spin-polarized r2SCAN+rVV10 on geometries relaxed without spin gives a short-circuited TiN(111)/ZrO$_2$(001)/TiN(111) capacitor with a polar Pca2_1 film and Ti-terminated electrodes (8 cation planes thick, rock-salt TiN strained to fit the film, abrupt single-domain model, polarization counted from cubic fluorite, with 1 O added for each outermost cation at its top interface) (remark: not checked against measurements) a net energy change on reversing the polarization from down to up of -0.33 J m-2. r2SCAN+rVV10 gives a shorted capacitor of tetragonal (P4mm) PbTiO$_3$ (001) on SrO-ended SrRuO$_3$(001) and under Pd(001) (17 cation planes thick, ending in TiO2, cubic perovskite SrRuO3 and fcc Pd strained to fit the film, abrupt single-domain model) (remark: not checked against measurements) a net energy change on reversing the polarization from down to up of 0.42 J m-2. PBEsol with a finer k-mesh on r2SCAN+rVV10 geometries predicts that a hexagonal wurtzite Al$_{0.67}$Sc$_{0.33}$N(0001) slab between the Ti-terminated (111) surfaces of two TiN electrodes shorted together (8 cation planes thick, ordered alloy with zigzag chains of the rarer cation, rock-salt TiN strained to fit the film, single domain, with Ga in place of all the outermost cations at its top interface) (remark: not checked against measurements; the electrode is strained by up to 5.6%; an interface reacted) has a net energy change on reversing the polarization from down to up of -1.46 J m-2. LDA on r2SCAN+rVV10 geometries gives a short-circuited TiN(111)/Hf$_{0.5}$Zr$_{0.5}$O$_2$(001)/TiN(111) capacitor with a polar Pca2_1 film and Ti-terminated electrodes (8 cation planes thick, ordered alloy, rock-salt TiN strained to fit the film, abrupt single-domain model, polarization counted from cubic fluorite, with Zr in place of all the outermost cations at its top interface) (remark: not checked against measurements) a net energy change on reversing the polarization from down to up of 0.12 J m-2. RPBE on r2SCAN+rVV10 geometries predicts that the short-circuited Cr/PbTiO$_3$/Cr heterostructure (tetragonal P4mm film, all layers (001)-oriented) (16 cation planes thick, ending in TiO2 below and PbO above, bcc Cr strained to fit the film, abrupt single-domain model) (remark: not checked against measurements; an energy is sensitive to spin) has a net energy change on reversing the polarization from down to up of 0.38 J m-2. spin-polarized r2SCAN+rVV10 on geometries relaxed without spin gives a short-circuited TiN(111)/HfO$_2$(001)/TiN(111) capacitor with a polar Pca2_1 film and Ti-terminated electrodes (8 cation planes thick, rock-salt TiN strained to fit the film, abrupt single-domain model, polarization counted from cubic fluorite, with 1/2 O removed for each outermost cation at its top interface) (remark: not checked against measurements) a net energy change on reversing the polarization from down to up of -0.03 J m-2. LDA on r2SCAN+rVV10 geometries predicts that a short-circuited capacitor of tetragonal P4mm PbZr$_{0.5}$Ti$_{0.5}$O$_3$(001) with TiN(001) electrodes (16 cation planes thick, ending in (Zr,Ti)O2 below and PbO above, ordered alloy, rock-salt TiN strained to fit the film, abrupt single-domain model) (remark: not checked against measurements; the electrode is strained by up to 5.5%) has a net energy change on reversing the polarization from down to up of 0.81 J m-2. PBEsol with a finer k-mesh on r2SCAN+rVV10 geometries predicts that the short-circuited Cr/PbZr$_{0.5}$Ti$_{0.5}$O$_3$/Cr heterostructure (tetragonal P4mm film, all layers (001)-oriented) (16 cation planes thick, ending in (Zr,Ti)O2 below and PbO above, ordered alloy, bcc Cr strained to fit the film, abrupt single-domain model) (remark: not checked against measurements; an energy is sensitive to spin) has a net energy change on reversing the polarization from down to up of 0.32 J m-2.